Computed values

According to r2SCAN, rhombohedral KLi2ScCl6 in R3 has an atomic volume of 23.7 A^3/atom.
According to r²SCAN+U, orthorhombic TiNbO4 in Cmmm has an atomic volume of 11.3 A^3/atom.
According to r2SCAN, orthorhombic ordered Cu3In0.5Al0.5 in Pmm2 has an atomic volume of 12.9 A^3/atom.
According to r2SCAN, Au7Ga3Sn in C2/m has an atomic volume of 19.3 A^3/atom.
At the r2SCAN level, monoclinic La4Ag2In5 in P2/m shows an atomic volume of 28.0 A^3/atom.
At the r²SCAN+rVV10 level, monoclinic Ba3OS2 in C2/c shows an atomic volume of 30.2 A^3/atom.
According to r2SCAN, monoclinic CrCmOS2 in C2/m has an atomic volume of 16.5 A^3/atom.
At the r2SCAN level, Li3Mg2BrO6 in C2/m shows an atomic volume of 9.3 A^3/atom.
According to r2SCAN, monoclinic Ba8Ge2P in C2/m has an atomic volume of 42.1 A^3/atom.
According to r²SCAN+rVV10, monoclinic KTlSiS3 in C2/m has an atomic volume of 26.5 A^3/atom.
According to r2SCAN, tetragonal La10Sn4O3 in I4/mmm has an atomic volume of 27.5 A^3/atom.
At the r²SCAN+rVV10 level, monoclinic Sr3GaBi in C2/m shows an atomic volume of 37.0 A^3/atom.
At the r2SCAN level, rhombohedral V3Mn2Al2 in R-3m shows an atomic volume of 13.6 A^3/atom.
According to r2SCAN, tetragonal Y2ScAgC in P4/mmm has an atomic volume of 21.7 A^3/atom.
At the r2SCAN level, monoclinic Fe8N3 in C2 shows an atomic volume of 10.4 A^3/atom.
According to r2SCAN, CuAg2Au9 in P4/mmm has an atomic volume of 17.0 A^3/atom.